crystal; space group; system; functional; remark; result
a polycrystalline θ-CuAl2 interconnect line with a 1 nm nonconducting liner; -; trench twice as deep as wide, 295 K, diffuse walls, grains as long as the conductor is wide; LAK + a Boltzmann-Landauer line model; "not checked against measurements; some of the line model's inputs missed their lab checks; the grain boundaries' resistance may not be converged"; "resistance per length (8 nm wide trench) 3400 Ω/μm; resistance per length (10 nm wide trench) 1610 Ω/μm; resistance per length (15 nm wide trench) 460 Ω/μm; resistance per length (20 nm wide trench) 201 Ω/μm; resistance per length (50 nm wide trench) 18.6 Ω/μm; resistance per length (12 nm wide trench) 905 Ω/μm"
electron-impact ion-pair formation from gas-phase TiCl3(NCO) yielding TiCl3⁺ and NCO⁻; -; -; PBE0-D3(BJ)//ωB97X-D3(BJ); not checked against measurements; thermochemical threshold energy at 0 K 9.54 eV
the reaction AlH2(Me-amd)* → AlH(Me-amd)* + H* on Cu(111); -; Me-amd: N,N'-dimethylacetamidinate; harmonic transition-state theory on RPBE//rev-vdW-DF2; "no saddle, as the path falls straight to the products; a reactant or product has no intact minimum"; log10 of the backward rate constant in s⁻¹ (300 °C, per site at unit coverages) 8.9
amorphous SiO2 between Ru(0001) electrodes with 1.1 more O per nm²; -; "Si atom (bonded to 4 O at 1.60 to 1.63 Å; 5.5 Å into the amorphous SiO2 from the electrode's outer plane) in a stack"; PBEsol ΔSCF on r2SCAN geometries; "atoms' shifts narrowly missed their lab check; one small model of the interface; the oxide's binding energies are probably too high"; core-level Si 2p binding energy (from the Fermi level, calibrated to one measured line) 103.18 eV
CH2CHCH adsorbed on Ir(211); -; -; rev-vdW-DF2; -; "net Bader charge on the adsorbate -0.27 e; work function change on adsorption (one adsorbate per 1.09 nm²) -0.42 eV; highest harmonic wavenumber of the adsorbate 3021 cm-1"
isolated K⁰–Cu⁰ atom pair; -; minimum-energy electronic state among those found; scalar-relativistic r2SCAN; -; "highest occupied orbital energy (1.8 Å apart) -3.61 eV; highest occupied orbital energy (2 Å apart) -3.69 eV; highest occupied orbital energy (2.2 Å apart) -3.72 eV"
aqueous species SiF3–OSO2OH; -; reactant state, dash marks the bond to be attacked; B3LYP-D4/C-PCM; -; Si-O distance (bond to the leaving group) 1.633 Å
the C54 TiSi2(001) / 4 atomic planes of bcc W(110) / C54 TiSi2(001) junction; -; listed from the bottom up, matched at 4:11:4 surface cells, strained by up to 2.2%, each crystal's close-packed rows turned from the last one's by 13° then 13°, with a the shortest axis and c the longest; r2SCAN + Landauer transport; "this method missed its lab check on sharp joins of pure metals; an idealized interface"; "specific resistance 2.91 fΩ m²; mean electron reflection probability 60.6 %; Landauer conductance per area 0.2085 ×10¹⁵ S/m²"
amorphous Al2O3 bearing 7.2 OH groups per square nanometer; -; "surface Al atom (bonded to 5 O, and to O of the adsorbate; 1.9 Å below the adsorbate-free surface's top heavy atom) beside intact adsorbed SiMe3(OEt), adsorbate coverage of 0.90 per nm²"; HSE06 ΔSCF on r2SCAN+rVV10 geometries; "its lab check passed, but had no case like this; one small patch, and a learned potential made the glass; the surface is metastable, as it has a lower form"; core-level Al 2p3/2 binding-energy shift (relative to the substrate's own line) 0.79 eV
tetragonal (P42/nmc) HfO2 with Nb on 6.25% of the cation sites and N on 3.12% of the anion sites; -; stress-free, one quasi-random Hf30Nb2O62N2 cell; HSE06 on r2SCAN+rVV10 geometries; not checked against measurements; calculated band gap (counting any defect levels) 4.87 eV
dissociative ionization of gaseous CHF2CF2CHF2 into CHF2CF2CF2 + H⁺ + 2 e⁻ by electron impact; -; parent molecule: 1,1,2,2,3,3-hexafluoropropane; PBE0-D3(BJ)//ωB97X-D3(BJ); -; thermochemical threshold energy at 0 K 17.78 eV
N on Cl's site in free-standing monolayer ZrNCl (β); -; -; rev-vdW-DF2; "one charge is never the lowest in HSE06 (negative U); such values missed their lab check"; "transition level above valence band (0/-1) 1.68 eV; transition level below conduction band (0/-1) 0.23 eV; transition level relative to the vacuum level (0/-1) -5.20 eV; transition level above valence band (-1/-2) 1.16 eV; transition level below conduction band (-1/-2) 0.75 eV; transition level relative to the vacuum level (-1/-2) -5.71 eV"
amorphous Si3N4, surface groups: 4.3 NH2/nm² + 4.3 NH/nm²; -; "reaction [C2H3O2]* + HfI4 → I* + [C2H3O2]HfI3 at a full inhibitor layer of acetic acid (bound by AcOH + NH2* → C2H3O2* + NH3; 4.3 per nm²), 1.16 nm² slab cell, gas phase at 10 Pa"; transition-state theory on rev-vdW-DF2//r2SCAN+rVV10; "not checked against measurements; its edge-sharing tetrahedra may be unusually reactive; one patch of a glass that a learned potential made; the slab has a lower form; with estimated vibrations"; log10 of the rate constant of the reaction from the adsorbed state in s⁻¹ (250 °C) -12.7
Ti_3 on 2D hexagonal BN (monolayer); -; non-reacted adsorption configuration; r2SCAN+rVV10; this method missed its lab check; energy of the heaped or upright form less the flat-lying form 1.25 eV
a-InZnO (In:Zn = 1:3); -; "Zn atom (bonded to 5 O; 3.75 Å from the defect) at an O vacancy holding one H (charge -1; as H on metal; the missing O was bonded to 1 In and 3 Zn; nearest metals In at 1.4 Å, Zn at 1.8 Å, Zn at 2.1 Å, Zn at 2.7 Å and Zn at 3.3 Å)"; r²SCAN; "not checked against measurements; a learned potential made the glass; it may ionize in a larger cell; metals trap two of the electrons, and in HSE06 such forms are almost never as stable as charge +1; without the cell's charged background, about 0.2 eV higher per unit of positive charge; with the core hole its sign may differ"; "initial-state Zn 1s binding-energy shift (relative to its element's mean in the defect-free film) -0.64 eV; initial-state Zn 1s binding-energy shift (relative to the same atom without the defect) 0.04 eV"
hydroxylated monoclinic HfO2(-111), with 2.3 terminal OH and 2.3 bridging OH per nm²; -; "N atom (bonded to 2 H and N, and to Hf of the surface; donating an H bond to O) of intact adsorbed N2H4, coverage 0.76 per nm²"; r2SCAN ΔSCF on r2SCAN+rVV10 geometries; its lab check passed, but had no case like this; core-level N 1s binding energy (from the vacuum level of the adsorbate-free surface, calibrated to one measured line) 405.63 eV
wurtzite Al0.67Sc0.33N with B on 16.7% of the cation sites; -; (0001) film at +1% biaxial strain, one quasi-random Al24Sc16B8N48 cell, single domain; LDA; not checked against measurements; "piezoelectric constant e33 3.11 C/m²; piezoelectric constant e31 -0.53 C/m²; piezoelectric constant e15 -0.23 C/m²; piezoelectric constant e31,f of a clamped film -2.80 C/m²"
the gas-phase dissociative electron attachment e⁻ + SnH2(py) → SnH(py)⁻ + H; -; py: pyridine; PBE0-D3(BJ)//ωB97X-D3(BJ); "not checked against measurements; a ground state's spin is unsure"; thermochemical threshold energy at 0 K 1.81 eV
gas-phase reaction CH3CH2OH + cyclo[CH2SiH2CH2SiH2] → CH3CH2OSiH2CH2SiH2CH3; -; "second reactant: a molecular model of a carbosilane ring of two Si; surface modeled: a low-k organosilicate"; ωB97X-D3(BJ); -; "reaction entropy at 298 K and 1 bar -137.6 J/(mol K); zero-point contribution to the reaction enthalpy 6.2 kJ/mol"
bare Si(100), with buckled dimers (p(2×2)); -; C atom (bonded to 3 H and Al) of intact adsorbed AlHMe2, coverage 0.85 per nm²; r2SCAN on r2SCAN+rVV10 geometries; at best metastable, as a reacted form is lower; "Bader charge of C (ground state) -0.77 e; Bader charge of C (with the core hole, counting its charge) -1.45 e; adsorbate's gain of Bader electrons with the core hole (which overstates the charge transfer) 0.32"
interstitial C at the coincidence interface of tetragonal MoSi2(110) with Ti(0001); -; 1 solute per 0.71 nm², 4:9 surface unit cell match, twist angle 0.1°, Ti strain 2.8% and 2.5%; r²SCAN; "not checked against measurements; an idealized interface, with no sites tried inside the Ti; the conductor would break within itself first"; free-surface segregation energy from an interstitial site in bulk MoSi2 (negative if bound) (solute on the Ti fracture surface) -5.33 eV
NiAl; Pm-3m; free-standing 0.79 nm diameter [100] nanowire, 12 atoms per repeat, as Al6Ni6; r²SCAN; "not checked against measurements; magnetic here, unlike the bulk, perhaps spuriously"; "excess energy over the bulk crystal (0 K) 0.848 eV/atom; excess energy per nominal surface area (0 K) 2.29 J/m²"
amorphous TiO2 surface bearing 4.1 OH groups per nm²; -; "tetrakis(dimethylamido)hafnium adsorbed on a full inhibitor layer of butylphosphonic acid (bound by BuPO3H2 + OH* → PC4H10O3* + H2O; 3.4 per nm²), less one molecule per cell,, surface cell area 1.46 nm²"; rev-vdW-DF2//r2SCAN+rVV10; "not checked against measurements; a better pose may have been missed; one patch of a glass that a learned potential made; the adsorbed precursor has a lower state, perhaps behind a barrier; the reference layer relaxed to a lower form"; molecular adsorption energy (negative if bound) -0.61 eV
(100) face of β-ZrF4; -; reaction Zr* + 4 F* + 3 CH3OH(g) → Zr vacancy + ZrF(OCH3)3(g) + 3 HF(g) at a top Zr atom (originally bonded to 6 F), 1.54 nm² supercell; HSE06-D3(BJ)//r2SCAN+rVV10; r2SCAN+rVV10 missed its lab check on which materials etch; overall reaction energy per atom removed 4.30 eV